Relaxed structures from a DFT study of interstitial H near the interface of Si3N4 on Si(111)

They can include metastable forms and reference structures, such as a clean host or a free molecule. Learned potentials proposed many of the starting structures, and made any amorphous part.

A periodic cell (H26N83Si172, net moment 1 μB), relaxed in HSE06:
281
Lattice="11.5491 0 0 0 13.3358 0 -0.9832 0.6514 26.3475" pbc="T T T"
Si 1.615 3.39 0.495
Si 7.435 6.502 0.451
Si 11.146 6.684 0.463
Si 3.614 6.921 0.562
Si 11.228 0.314 0.726
Si 5.283 3.598 0.701
Si 1.782 10.182 0.652
Si 5.69 10.208 0.712
Si 3.493 0.19 0.771
Si 9.32 10.235 0.927
Si 9.351 3.385 0.995
Si 7.493 0.185 1.146
Si 1.645 5.687 1.187
Si 11.316 8.998 1.259
Si 7.475 8.85 1.388
Si 3.685 9.099 1.447
Si 5.444 5.76 1.524
Si 1.576 12.397 1.491
Si 5.469 12.407 1.55
Si 3.488 2.385 1.573
Si 7.265 2.478 1.607
Si 9.329 5.665 1.588
Si 11.331 2.41 1.719
Si 9.436 12.422 1.798
Si 1.673 5.693 3.669
Si 11.326 9.018 3.714
Si 7.449 8.985 3.79
Si 3.637 9.055 3.808
Si 3.558 2.394 3.92
Si 7.386 2.423 3.946
Si 9.354 5.719 3.924
Si 5.512 5.75 3.889
Si 1.632 12.403 3.865
Si 5.484 12.416 3.891
Si 11.308 2.384 4.029
Si 9.428 12.395 4.079
Si 1.693 7.907 4.534
Si 3.567 4.624 4.645
Si 11.316 4.634 4.649
Si 9.399 7.955 4.619
Si 3.571 11.271 4.607
Si 7.421 11.252 4.599
Si 5.483 1.293 4.723
Si 9.33 1.308 4.75
Si 7.42 4.631 4.709
Si 5.523 7.958 4.675
Si 11.334 11.213 4.685
Si 1.673 1.262 4.759
Si 1.692 7.91 6.929
Si 3.59 11.273 6.949
Si -0.256 4.611 7.013
Si 3.589 4.602 7.037
Si 9.38 7.948 6.983
Si 5.516 7.958 7.029
Si -0.233 11.275 7.024
Si 7.411 11.281 6.974
Si 1.683 1.276 7.109
Si 5.508 1.295 7.078
Si 9.336 1.287 7.098
Si 7.444 4.623 7.051
Si 1.688 10.142 7.714
Si 9.352 10.181 7.71
Si -0.238 6.828 7.756
Si 3.603 6.814 7.803
Si 7.439 6.846 7.788
Si 5.496 10.187 7.797
Si -0.264 13.517 7.842
Si 3.61 13.457 7.818
Si 1.645 3.52 7.869
Si 5.54 3.523 7.882
Si 9.358 3.504 7.861
Si 7.404 13.491 7.869
H 3.644 2.356 9.051
Si 1.683 10.167 10.037
Si 9.349 10.192 10.033
Si -0.242 6.825 10.104
Si 7.424 6.841 10.137
Si 9.339 3.48 10.238
Si 1.589 3.556 10.248
Si 3.624 6.786 10.174
Si 5.495 10.182 10.161
Si 3.625 13.401 10.156
Si -0.26 13.557 10.214
Si 5.618 3.551 10.273
Si 7.394 13.486 10.263
Si 3.599 2.381 10.68
Si -0.264 9.079 10.715
Si 3.555 9.024 10.839
Si 7.45 9.072 10.837
Si 9.352 5.738 10.873
Si 1.671 12.373 10.884
Si 9.37 12.375 10.886
Si 1.669 5.78 11.024
Si -0.301 2.446 11.136
Si 5.56 5.754 11.123
Si 5.482 12.344 11.131
Si 7.456 2.345 11.179
Si -0.279 9.08 13.004
Si 3.622 2.353 13.085
Si 9.355 5.805 13.192
Si 3.472 9.046 13.153
Si 7.4 9.084 13.155
Si 9.381 12.347 13.208
Si 1.664 12.445 13.214
Si 1.771 5.81 13.407
Si 7.48 2.304 13.646
Si -0.298 2.574 13.566
Si 5.603 5.747 13.561
Si 5.402 12.314 13.56
Si 9.364 8.045 13.878
Si -0.205 11.252 13.895
Si 1.676 1.367 14
Si 5.434 8.101 14.005
Si 7.452 11.248 14.022
Si 3.65 4.486 14.067
Si 1.524 8.065 14.082
Si -0.257 5.037 14.211
Si 3.384 11.121 14.176
Si 9.54 1.062 14.305
Si 5.327 1.215 14.328
Si 7.638 4.653 14.341
H 7.643 11.047 15.49
N 9.673 8.219 15.596
N 5.391 8.721 15.621
N 0.142 11.219 15.631
N 1.979 1.439 15.707
N 3.543 3.868 15.666
H 7.114 2.131 15.799
N -0.55 5.871 15.822
N 1.03 8.432 15.798
N 2.996 10.455 15.816
N 9.844 13.577 15.862
N 8.095 4.797 16.034
H 9.366 9.112 15.966
N 4.795 1.232 16.059
H 6.153 8.393 16.208
H 1.56 0.759 16.344
Si 3.357 2.235 16.292
Si -0.43 7.616 16.314
Si 1.324 10.107 16.323
Si 9.714 5.008 16.644
Si 4.302 9.58 16.63
H -0.293 3.19 16.682
Si -0.585 12.394 16.666
N 7.172 2.235 16.81
N 10.282 3.393 16.863
Si 8.764 13.362 17.203
Si 7.112 3.93 17.259
Si 4.033 4.384 17.264
N 7.044 13.008 17.273
Si 5.951 1.148 17.374
N 5.636 4.6 17.494
H 3.239 7.628 17.509
H 8.185 7.892 17.538
H 3.518 12.419 17.58
H 2.006 5.434 17.661
N 5.22 10.572 17.686
N 9.67 11.91 17.672
N 0.656 13.053 17.724
N 3.666 8.506 17.789
N 3.266 2.868 17.873
N 2.946 5.522 18.027
N 10.842 8.158 18.045
N 0.991 10.402 18.023
Si 6.614 11.504 18.045
H 0.324 0.556 18.191
N 9.567 5.817 18.158
Si 9.645 2.714 18.291
N 9.388 1.04 18.438
Si 9.275 7.444 18.397
N 7.852 10.361 18.533
N 3.221 12.153 18.512
N 8.176 3.613 18.642
Si 1.556 11.934 18.71
H 10.045 5.375 18.933
N 5.133 1.43 19.009
Si 0.087 9.34 19.039
Si 9.243 11.215 19.143
H 0.145 3.518 19.166
Si 4.454 11.156 19.183
Si 4.44 8.382 19.299
Si 3.767 2.557 19.441
N -0.598 2.89 19.438
N 6.131 8.114 19.375
H 7.33 1.08 19.54
N 5.889 12.064 19.488
Si 3.084 5.575 19.738
Si 7.347 9.253 19.679
Si 8.688 0.667 19.945
H 1.648 1.727 19.923
N 8.477 7.78 19.995
N 10.345 10.155 20.007
N 3.708 7.125 20.142
Si 7.793 4.175 20.175
Si 5.583 13.583 20.168
N 4.07 4.16 20.262
N 6.611 5.415 20.291
N 4.125 9.812 20.266
N 8.592 12.328 20.317
N 1.184 8.998 20.352
N 1.508 11.963 20.443
N 2.449 1.985 20.49
N 1.533 6.104 20.532
Si 6.833 7.014 20.473
Si 2.205 7.686 20.827
H 9.081 7.886 20.815
N 9.285 4.522 20.935
Si 10.373 3.155 21.01
N 9.17 1.816 21.156
N 6.774 3.238 21.229
Si 5.509 4.413 21.22
N 7.205 9.932 21.215
N 4.372 12.956 21.262
Si 1.361 10.483 21.37
N 6.57 0.656 21.564
Si 2.769 12.51 21.616
Si 7.741 11.545 21.711
N 0.333 3.914 21.787
Si 10.213 10.1 21.784
Si 0.666 5.573 21.9
Si 7.611 1.962 21.971
Si 3.766 9.647 22.031
N 6.534 7.353 22.145
Si 2.083 1.965 22.205
N 2.741 10.934 22.334
N 2.724 8.26 22.374
Si 9.435 5.037 22.524
N -0.837 6.207 22.522
Si 6.603 8.976 22.544
N 0.148 10.434 22.517
N 9.121 11.165 22.599
Si 5.491 13.14 22.567
N 9.611 8.697 22.755
N 2.431 13.681 22.764
N 5.196 4.984 22.869
N 6.532 11.891 22.999
H 2.602 5.484 23.109
N 5.079 9.552 23.061
N 0.612 1.927 23.191
N 3.34 2.696 23.249
N 8.064 5.509 23.322
N 1.684 5.885 23.281
N 9.954 3.61 23.399
Si 6.466 6.109 23.388
Si 0.104 3.528 23.49
N 7.814 1.906 23.668
Si 10.483 7.476 23.651
Si 1.97 7.543 23.772
Si 8.904 9.92 23.787
Si 3.303 1.081 24.026
Si 4.402 3.852 24.003
N 4.967 13.909 24.009
N 0.424 8.208 24.132
N 7.286 9.536 24.076
Si 5.945 10.657 24.065
Si 0.185 9.943 24.175
Si 6.361 1.527 24.56
Si 9.129 2.67 24.586
Si 0.596 1.718 24.899
N 5.605 2.983 24.88
N 10.167 10.16 24.907
Si 8.361 5.701 25.004
H 3.893 7.987 24.961
H 2.013 11.2 24.96
N 9.687 6.873 25.13
N 0.635 3.494 25.163
H 6.287 3.656 25.224
N 6.74 6.45 25.151
N 2.96 7.648 25.168
H 4.952 12.254 25.216
N 10.359 1.474 25.35
H 3.386 5.572 25.319
N 1.124 10.83 25.266
H 10.128 11.084 25.316
N 2.168 0.998 25.382
N 3.885 4.694 25.391
N 5.066 11.253 25.377
N 8.548 4.036 25.595
H 7.667 13.322 25.606
H 8.145 11.272 25.837
N 7.072 0.763 25.862

A periodic cell (H51N166Si344, charge +1), relaxed in HSE06:
561
Lattice="11.5491 13.3358 0 -11.5491 13.3358 0 -0.9832 0.6514 26.3475" pbc="T T T"
Si -4.112 6.5 0.45
Si -4.109 19.842 0.445
Si 1.61 3.389 0.488
Si -0.406 6.686 0.458
Si 1.615 16.724 0.492
Si -0.396 20.021 0.453
Si 3.612 6.926 0.557
Si 1.782 10.184 0.649
Si 3.615 20.256 0.562
Si 1.783 23.518 0.647
Si -5.861 10.199 0.709
Si 5.689 10.206 0.711
Si 11.225 13.65 0.724
Si -0.323 13.65 0.724
Si -6.263 16.936 0.697
Si 5.286 16.935 0.701
Si -8.058 13.522 0.767
Si 3.493 13.525 0.771
Si -2.227 10.234 0.924
Si -2.226 23.572 0.922
Si -2.201 3.386 0.993
Si -2.197 16.723 0.989
Si -4.059 13.515 1.141
Si 7.49 13.52 1.145
Si 1.643 5.69 1.168
Si -0.23 8.999 1.249
Si 1.648 19.022 1.181
Si -0.23 22.335 1.246
Si -4.07 8.847 1.387
Si 7.48 8.851 1.384
Si -7.864 9.098 1.448
Si 3.686 9.102 1.446
Si -9.973 12.396 1.486
Si -6.081 12.399 1.534
Si 1.577 12.398 1.489
Si 5.469 12.404 1.545
Si -6.1 19.102 1.509
Si 5.449 19.097 1.522
Si -2.216 5.664 1.589
Si -8.059 15.722 1.557
Si 3.493 15.722 1.567
Si -4.28 15.81 1.591
Si 7.267 15.813 1.603
Si -2.209 19.005 1.575
Si -0.221 2.412 1.711
Si -0.219 15.748 1.712
Si -2.112 12.421 1.792
Si 9.436 12.423 1.794
Si 1.655 5.702 3.643
Si -0.224 9.016 3.709
Si 1.675 19.027 3.663
Si -0.221 22.352 3.707
Si -4.098 8.98 3.789
Si 7.453 8.985 3.785
Si 3.636 9.059 3.807
Si 3.637 22.387 3.808
Si -2.198 5.716 3.926
Si -9.918 12.395 3.856
Si -6.062 12.394 3.87
Si 1.633 12.398 3.86
Si 5.487 12.413 3.884
Si -7.997 15.725 3.9
Si 3.56 15.728 3.911
Si -4.15 15.753 3.926
Si 7.389 15.758 3.94
Si -6.035 19.097 3.868
Si -2.172 19.063 3.904
Si 5.515 19.086 3.885
Si -0.246 2.385 4.019
Si -0.238 15.719 4.02
Si -2.119 12.389 4.073
Si 9.428 12.393 4.074
Si 1.696 7.91 4.53
Si 1.694 21.241 4.531
Si -0.232 4.632 4.646
Si 3.558 4.632 4.583
Si -2.145 7.952 4.618
Si -4.121 11.247 4.596
Si -7.978 11.27 4.605
Si 3.575 11.275 4.608
Si 7.425 11.251 4.595
Si -4.11 17.975 4.649
Si -0.224 17.966 4.65
Si 3.572 17.958 4.631
Si -2.146 21.293 4.616
Si -6.022 7.957 4.675
Si 5.527 7.963 4.667
Si -0.211 11.21 4.682
Si -9.88 14.593 4.734
Si -6.06 14.615 4.665
Si -2.209 14.639 4.74
Si 1.676 14.595 4.742
Si 5.489 14.626 4.707
Si 9.332 14.641 4.745
Si 7.421 17.964 4.712
Si -0.214 24.545 4.68
Si 1.688 7.913 6.928
Si -7.962 11.264 6.949
Si 1.692 21.242 6.926
Si -0.267 4.614 7.013
Si 3.517 4.643 6.965
Si -2.173 7.942 6.982
Si -6.035 7.955 7.027
Si 5.514 7.967 7.019
Si -4.137 11.273 6.973
Si -0.235 11.27 7.021
Si 3.588 11.278 6.952
Si 7.412 11.281 6.969
Si -6.039 14.549 7.015
Si -0.255 17.946 7.018
Si 3.587 17.939 7.018
Si -4.052 17.986 6.982
Si -2.169 21.278 6.982
Si -0.236 24.603 7.019
Si -4.111 4.618 7.054
Si -9.883 14.604 7.078
Si -2.204 14.615 7.087
Si 1.679 14.61 7.087
Si 5.511 14.626 7.056
Si 9.334 14.62 7.092
Si -6.031 16.844 7.474
Si 1.691 10.146 7.719
Si -2.195 10.175 7.713
Si -2.199 23.512 7.71
Si 1.686 23.475 7.716
Si 1.637 3.503 7.845
Si -4.112 6.842 7.792
Si -0.236 6.829 7.759
Si 3.61 6.828 7.806
Si -6.051 10.185 7.8
Si 5.498 10.194 7.798
Si -11.818 13.51 7.839
Si -7.96 13.459 7.794
Si -0.256 13.511 7.842
Si 3.611 13.472 7.799
Si 3.603 20.146 7.802
Si -4.121 20.186 7.79
Si -0.235 20.163 7.76
Si -2.194 3.499 7.864
Si -4.124 13.485 7.872
Si 7.405 13.49 7.865
Si -2.187 16.825 7.864
Si 1.656 16.847 7.851
Si 5.529 16.849 7.861
H -5.731 17 9.055
Si -2.202 10.178 10.035
Si 1.686 10.179 10.042
Si -2.199 23.515 10.031
Si 1.688 23.509 10.039
Si -4.136 6.827 10.14
Si -0.241 6.82 10.106
Si -7.913 13.439 10.127
Si 3.629 13.463 10.132
Si -4.124 20.159 10.144
Si -0.229 20.154 10.107
Si -2.208 3.476 10.242
Si 1.627 3.534 10.223
Si 3.614 6.787 10.179
Si -6.055 10.18 10.163
Si 5.493 10.189 10.162
Si -11.806 13.55 10.209
Si -0.255 13.55 10.212
Si -2.201 16.82 10.248
Si 5.566 16.847 10.247
Si 1.646 16.855 10.228
Si 3.624 20.118 10.171
Si -4.154 13.472 10.27
Si 7.398 13.483 10.258
Si -5.995 16.839 10.639
Si -0.254 9.079 10.718
Si -0.254 22.413 10.716
Si 3.558 9.029 10.843
Si -4.103 9.062 10.84
Si -7.991 15.663 10.843
Si 3.611 15.694 10.836
Si -4.104 22.402 10.835
Si 3.557 22.356 10.839
Si -2.196 5.736 10.873
Si -9.861 12.389 10.876
Si -2.171 12.364 10.888
Si 1.694 12.394 10.879
Si 9.371 12.367 10.883
Si -2.186 19.076 10.882
Si 1.674 5.762 11.021
Si 1.683 19.089 11.015
Si -0.284 2.438 11.124
Si -6.074 12.349 11.123
Si 5.473 12.363 11.114
Si -0.274 15.775 11.124
Si 5.548 19.059 11.11
Si -4.039 15.644 11.245
Si 7.444 15.683 11.165
Si -6.002 19.134 11.185
Si -0.288 9.083 13.005
Si -0.283 22.419 13.003
Si -7.942 15.693 13.149
Si 3.607 15.693 13.133
Si -2.199 5.803 13.192
Si 3.468 9.048 13.158
Si -4.157 9.08 13.157
Si -2.173 12.347 13.211
Si 9.378 12.348 13.204
Si -9.88 12.452 13.213
Si 1.666 12.454 13.215
Si -2.194 19.14 13.2
Si -4.152 22.42 13.153
Si 3.47 22.381 13.152
Si 1.767 5.81 13.408
Si 1.772 19.143 13.404
Si -0.299 2.573 13.564
Si -6.153 12.316 13.559
Si 5.397 12.324 13.551
Si 7.468 15.642 13.642
Si -0.296 15.908 13.564
Si -5.953 19.096 13.619
Si 5.594 19.073 13.556
Si -4.057 15.629 13.694
Si -2.189 8.044 13.878
Si -0.202 11.256 13.893
Si -2.186 21.384 13.877
Si -0.203 24.593 13.889
Si -6.119 8.094 14.002
Si 5.435 8.118 14.019
Si -4.101 11.247 14.017
Si 7.448 11.253 14.011
Si -9.884 14.701 14.039
Si 1.674 14.705 14.032
Si 1.52 8.069 14.079
Si -7.909 17.827 14.1
Si 3.645 17.82 14.092
Si 1.522 21.402 14.077
Si -0.26 5.037 14.211
Si -8.164 11.12 14.175
Si 3.386 11.127 14.177
Si -0.253 18.372 14.214
Si -3.915 4.653 14.34
Si -2.002 14.395 14.315
Si 9.531 14.4 14.3
Si 5.322 14.555 14.342
Si -6.222 14.546 14.352
Si -3.905 17.992 14.358
H -3.919 11.054 15.486
H 7.635 11.054 15.48
N -1.876 8.219 15.594
N -6.164 8.71 15.619
N 5.403 8.754 15.624
N 0.146 11.224 15.628
N -1.876 21.556 15.593
N 0.147 24.563 15.625
N -9.581 14.778 15.741
N 1.966 14.785 15.737
N -8.015 17.211 15.694
N 3.536 17.216 15.692
N -0.551 5.873 15.818
N 1.03 8.434 15.795
N -8.551 10.454 15.812
N 2.997 10.459 15.815
H -4.453 15.47 15.812
H 7.105 15.47 15.801
N -0.547 19.208 15.822
N 1.029 21.771 15.793
N -1.7 13.576 15.866
N 9.839 13.58 15.856
N -3.455 4.797 16.03
H -2.187 9.11 15.967
N -3.447 18.134 16.045
H -2.187 22.445 15.968
N -6.758 14.571 16.074
N 4.789 14.575 16.069
H -5.404 8.378 16.207
H 6.183 8.454 16.202
Si -0.43 7.617 16.314
Si 1.326 10.109 16.323
Si -8.198 15.575 16.316
Si 3.35 15.58 16.311
Si -0.428 20.954 16.314
Si 1.325 23.445 16.32
H -10.011 14.114 16.39
H 1.537 14.121 16.384
Si -1.836 5.009 16.643
Si -7.247 9.576 16.63
Si 4.301 9.59 16.637
H -0.29 3.196 16.686
Si -0.582 12.392 16.671
H -0.284 16.524 16.692
Si -1.825 18.343 16.654
Si -0.588 25.732 16.663
N -4.38 15.575 16.821
N 7.171 15.573 16.81
N -1.266 3.394 16.858
N -1.261 16.725 16.864
Si -2.783 13.36 17.207
Si 8.761 13.365 17.201
N -4.504 13.01 17.276
N 7.042 13.011 17.275
Si -4.434 17.269 17.27
Si 7.112 17.268 17.261
Si -7.514 17.725 17.285
Si 4.035 17.727 17.282
Si -5.598 14.485 17.389
Si 5.949 14.488 17.381
H 3.238 7.632 17.51
H -3.363 7.896 17.536
N -5.908 17.943 17.498
N 5.64 17.94 17.503
H 3.239 20.963 17.514
H -3.359 21.219 17.538
H -8.032 12.42 17.576
H 3.52 12.427 17.588
H 2.008 5.432 17.674
N -6.329 10.572 17.682
N 5.219 10.578 17.693
N -1.88 11.906 17.672
N -10.901 13.056 17.73
N 0.652 13.054 17.734
H 2.009 18.771 17.673
N -1.883 25.246 17.666
N 3.669 8.509 17.79
N 3.666 21.842 17.791
N -8.281 16.208 17.894
N 3.266 16.21 17.891
N 2.947 5.527 18.039
N -0.707 8.16 18.043
N 0.992 10.403 18.022
Si -4.935 11.504 18.045
Si 6.615 11.508 18.05
N 2.948 18.866 18.04
N -0.706 21.497 18.041
N 0.991 23.739 18.019
N -1.982 5.82 18.155
H -11.252 13.881 18.209
H 0.305 13.882 18.21
N -1.97 19.152 18.166
Si -1.902 2.715 18.288
Si -1.898 16.048 18.294
Si -2.274 7.446 18.396
N -2.159 14.374 18.44
N 9.39 14.376 18.435
Si -2.269 20.777 18.4
N -3.697 10.362 18.534
N 7.852 10.362 18.532
N -8.33 12.155 18.508
N 3.222 12.157 18.517
N -3.37 3.614 18.641
N -3.367 16.948 18.646
Si -9.995 11.936 18.709
Si 1.557 11.935 18.715
H -1.514 5.374 18.934
H -1.502 18.707 18.947
Si 0.089 9.341 19.04
N -6.413 14.767 19.02
N 5.136 14.768 19.017
Si 0.089 22.677 19.038
Si -2.306 11.213 19.144
Si -2.305 24.552 19.14
H 0.146 3.523 19.161
Si -7.097 11.156 19.18
Si 4.455 11.16 19.191
H 0.151 16.85 19.168
Si -7.108 8.383 19.301
Si 4.442 8.385 19.301
N -0.595 2.892 19.433
N -5.417 8.114 19.375
N -0.593 16.223 19.44
N -5.416 21.45 19.375
N -5.663 12.064 19.487
N 5.892 12.066 19.495
H -4.215 14.417 19.544
H 7.333 14.419 19.543
Si -7.778 15.893 19.458
Si 3.77 15.894 19.454
Si 3.086 5.578 19.749
Si -4.201 9.253 19.68
Si 3.086 18.913 19.749
Si -4.2 22.589 19.679
Si -2.858 14.002 19.948
Si 8.692 14.004 19.944
H -9.903 15.08 19.925
H 1.649 15.068 19.927
N -3.071 7.78 19.994
N -1.203 10.154 20.007
N -3.07 21.117 19.995
N -1.202 23.493 20.004
N 3.711 7.128 20.148
N 3.711 20.463 20.15
Si -3.754 4.175 20.175
Si -5.964 13.58 20.174
Si 5.585 13.585 20.173
Si -3.751 17.51 20.18
N -4.936 5.414 20.293
N -7.423 9.814 20.265
N 4.127 9.813 20.269
N -2.955 12.327 20.318
N 8.595 12.329 20.314
N -7.475 17.498 20.272
N 4.072 17.497 20.272
N -4.933 18.75 20.294
N 1.186 8.999 20.352
N -10.039 11.964 20.442
N 1.509 11.963 20.447
N 1.186 22.336 20.35
N 1.535 6.105 20.538
Si -4.715 7.014 20.473
N -9.099 15.319 20.498
N 2.451 15.319 20.498
N 1.534 19.442 20.537
Si -4.714 20.351 20.473
Si 2.206 7.689 20.829
H -2.466 7.885 20.813
Si 2.206 21.025 20.829
H -2.467 21.223 20.816
N -2.261 4.522 20.933
N -2.258 17.856 20.936
Si -1.173 3.156 21.005
Si -1.171 16.489 21.012
N -4.342 9.933 21.216
N 7.207 9.934 21.215
N -2.375 15.15 21.158
N 9.174 15.152 21.155
N -4.771 16.572 21.232
N 6.777 16.573 21.23
Si -6.034 17.749 21.224
Si 5.513 17.748 21.224
N -7.174 12.957 21.268
N 4.374 12.957 21.267
Si 1.364 10.483 21.372
Si 1.364 23.82 21.369
Si -8.779 12.511 21.617
Si 2.771 12.51 21.62
N -4.974 13.988 21.568
N 6.575 13.99 21.568
Si -3.806 11.545 21.714
Si 7.742 11.547 21.71
N 0.334 3.914 21.786
Si -1.335 10.099 21.784
N 0.338 17.25 21.788
Si -1.335 23.438 21.781
Si 0.667 5.573 21.903
Si 0.669 18.909 21.903
Si -7.781 9.648 22.031
Si 3.768 9.647 22.034
Si -3.934 15.296 21.972
Si 7.615 15.297 21.971
N -5.013 7.352 22.145
N -5.013 20.69 22.145
Si -9.466 15.298 22.209
Si 2.085 15.298 22.21
N -8.807 10.935 22.334
N 2.742 10.935 22.337
N 2.723 8.262 22.377
N 2.723 21.599 22.377
Si -2.113 5.037 22.523
N -0.836 6.206 22.523
Si -4.944 8.975 22.544
N 0.149 10.432 22.518
Si -2.11 18.374 22.523
N -0.834 19.544 22.521
Si -4.943 22.312 22.544
N 0.15 23.772 22.515
N -2.426 11.165 22.601
Si -6.055 13.138 22.572
Si 5.494 13.139 22.571
N -2.426 24.503 22.598
N -1.937 8.696 22.756
N -9.116 13.679 22.768
N 2.433 13.679 22.77
N -1.936 22.035 22.754
N -6.349 18.319 22.872
N 5.198 18.318 22.872
N -5.015 11.889 23.004
N 6.534 11.89 23.002
H 2.603 5.483 23.113
N -6.468 9.55 23.06
N 5.082 9.55 23.063
H 2.603 18.819 23.116
N -10.939 15.261 23.189
N 0.612 15.261 23.191
N -3.484 5.509 23.321
N 1.684 5.885 23.285
N -8.208 16.029 23.253
N 3.342 16.03 23.254
N -3.482 18.846 23.319
N 1.684 19.222 23.286
N -1.594 3.611 23.401
Si -5.082 6.109 23.387
N -1.591 16.946 23.399
Si -5.08 19.446 23.386
Si 0.103 3.526 23.487
Si 0.107 16.863 23.49
Si -1.063 20.814 23.647
Si -1.066 7.475 23.651
N -3.732 15.242 23.669
N 7.816 15.242 23.669
Si 1.969 7.544 23.772
Si -2.644 9.919 23.788
Si 1.971 20.88 23.773
Si -2.642 23.258 23.785
N -6.579 13.907 24.014
N 4.97 13.908 24.014
Si -8.244 14.414 24.027
Si 3.306 14.415 24.029
Si -7.144 17.187 24.003
Si 4.405 17.187 24.005
N 0.423 8.207 24.137
N -4.261 9.533 24.077
Si -5.601 10.653 24.065
Si 5.949 10.655 24.066
N 0.425 21.546 24.135
N -4.26 22.87 24.076
Si 0.186 9.942 24.175
Si 0.188 23.281 24.172
Si -2.419 2.67 24.585
Si -5.185 14.862 24.56
Si 6.364 14.863 24.561
Si -2.416 16.005 24.584
N -1.381 10.163 24.91
Si -10.954 15.051 24.896
Si 0.598 15.052 24.898
N -5.94 16.319 24.884
N 5.608 16.32 24.884
N -1.379 23.502 24.907
Si -3.188 5.701 25.001
H 3.895 7.991 24.958
H -9.528 11.194 24.958
H 2.017 11.197 24.958
Si -3.184 19.038 24.999
H 3.897 21.321 24.962
N -1.864 6.874 25.13
N -1.859 20.209 25.125
N 0.636 3.491 25.16
N -4.808 6.449 25.152
N 2.962 7.651 25.166
H -6.599 12.248 25.215
H 4.953 12.252 25.216
N 0.638 16.827 25.163
H -5.252 16.994 25.213
H 6.294 16.994 25.219
N -4.805 19.787 25.15
N 2.963 20.984 25.17
N -1.189 1.473 25.35
N 1.128 10.828 25.265
H -1.419 11.094 25.304
H -8.165 18.907 25.316
H 3.385 18.907 25.319
N 1.13 24.165 25.264
H -1.417 24.434 25.301
N -6.482 11.247 25.377
N 5.07 11.252 25.379
N -9.383 14.33 25.381
N 2.168 14.331 25.384
N -1.189 14.809 25.35
N -7.663 18.03 25.389
N 3.886 18.03 25.392
N -3 4.036 25.595
H -3.882 13.315 25.601
H 7.666 13.319 25.606
N -2.998 17.373 25.592
H -3.405 11.271 25.835
H 8.145 11.274 25.833
N -4.471 14.094 25.861
N 7.078 14.1 25.864
